First-principles data

Formula; Space group; Functional; Shear modulus [GPa]; Young's modulus [GPa]
CsCu3TiSe4; P21/m, #11; r2SCAN meta-GGA; 12; 31